## hydroxylated α-Al$_2$O$_3$(0001) surface with 15.3 bridging OH groups per nm², surface Al atom (bonded to 5 O, and to F of the adsorbate; 0.9 Å below the adsorbate-free surface's top heavy atom) beside reacted PF5 (split into F4HOP (with OH from the slab, with no bond to the surface) and F (on Al)), θ = 0.73 nm⁻²
HSE06 ΔSCF on r²SCAN+rVV10 geometries results
remark: its lab check passed, but had no case like this; its calibration, in a metal, may not carry over; other products may be lower
core-level Al 2p3/2 binding energy (from the vacuum level of the adsorbate-free surface, calibrated to one measured line): 77.57 eV

## bare, unpassivated (110) NiAl, surface Al atom (bonded to 6 Ni and 3 Al, and to C of the adsorbate; 0.1 Å below the adsorbate-free surface's top heavy atom) beside reacted hexafluorobutadiene (split into 2 × F (on Al) and C4F4 (on Al and Ni)), θ = 1.08 nm⁻²
PBEsol ΔSCF on r²SCAN+rVV10 geometries results
remark: its lab check passed, but had no case like this; its calibration, in a metal, may not carry over; other products may be lower
core-level Al 2p3/2 binding energy (from the Fermi level, calibrated to one measured line): 72.71 eV

## clean (10-10) surface of β-Si$_3$N$_4$, Al atom (in CH3Al; bonded to C, and to 3 N of the surface) of reacted AlMe2Cl (split into CH3Al (on N), CH3 (on Si) and Cl (on Si)), θ = 0.76 nm⁻²
HSE06 ΔSCF on r²SCAN+rVV10 geometries results
remark: its lab check passed, but had no case like this; its calibration, in a metal, may not carry over; other products may be lower
core-level Al 2p3/2 binding energy (from the vacuum level of the adsorbate-free surface, calibrated to one measured line): 79.56 eV

## bare, unpassivated (10-10) AlN, surface Al atom (bonded to 3 N, and to Cl of the adsorbate; level with the adsorbate-free surface's top heavy atom) beside reacted AlMe2Cl (split into CH3AlCl (on Al and N) and CH3 (on Al)), θ = 1.08 nm⁻²
r²SCAN ΔSCF on r²SCAN+rVV10 geometries results
remark: its lab check passed, but had no case like this; its calibration, in a metal, may not carry over; other products may be lower
core-level Al 2p3/2 binding energy (from the vacuum level of the adsorbate-free surface, calibrated to one measured line): 78.19 eV

## bare, unpassivated (110) RuAl, surface Al atom (bonded to 6 Ru and 4 Al, and to Ga of the adsorbate; 0.1 Å below the adsorbate-free surface's top heavy atom; one of 2 alike) beside reacted GaEt3 (split into C2H5Ga (on Al and Ru) and 2 × C2H5 (on Ru)), θ = 1.00 nm⁻²
r²SCAN ΔSCF on r²SCAN+rVV10 geometries results
remark: its lab check passed, but had no case like this; its calibration, in a metal, may not carry over; other products may be lower
core-level Al 2p3/2 binding energy (from the Fermi level, calibrated to one measured line): 72.34 eV

## adsorbate-free Al(111), surface Al atom (bonded to 7 Al, and to Cl and Mo of the adsorbate; 0.3 Å above the adsorbate-free surface's top heavy atom) beside the adsorbed product of the step MoCl5 → MoCl4* + Cl*, θ = 0.91 nm⁻²
RPBE ΔSCF on r²SCAN+rVV10 geometries results
remark: its lab check passed, but had no case like this; the product may have lower forms
core-level Al 2p3/2 binding energy (from the Fermi level, calibrated to one measured line): 73.20 eV
core-level Al 2p3/2 binding-energy shift (relative to the substrate's own line): 0.55 eV

## a-SiO$_2$ (4.1 OH/nm²), Al atom (in AlCl; bonded to Cl, and to 3 O of the surface) of the adsorbed product of the step O-H* + O-AlMeCl* → (O)2AlCl* + CH4 (earlier: AlMe2Cl monomer binds at O-H and loses Me as CH4), θ = 0.69 nm⁻²
PBEsol ΔSCF on r²SCAN+rVV10 geometries results
remark: its lab check passed, but had no case like this; one small patch, and a learned potential made the glass; the surface is metastable, as it has a lower form; its calibration, in a metal, may not carry over; the product may have lower forms
core-level Al 2p3/2 binding energy (from the vacuum level of the adsorbate-free surface, calibrated to one measured line): 80.71 eV

## bare NiSi(010), in the setting Pnma, whose b is the shortest axis, Al atom (bonded to 3 C, and to 2 Ni of the surface) of intact adsorbed AlMe3, coverage 0.89 per nm²
r²SCAN ΔSCF on r²SCAN+rVV10 geometries results
remark: its lab check passed, but had no case like this; the thin slab distorts; the surface is metastable, as it has a lower form; its calibration, in a metal, may not carry over; at best metastable, as a reacted form is lower
core-level Al 2p3/2 binding energy (from the Fermi level, calibrated to one measured line): 72.90 eV